Computed values

With PET-OMat-S (machine-learned potential), we obtain for GeSi5 (P3m1) ((0001)-plane biaxial strain: +1.5%) an energy relative to the unstrained cell of 5.717 meV/atom and a mean in-plane stress, positive in tension of 2.837 GPa.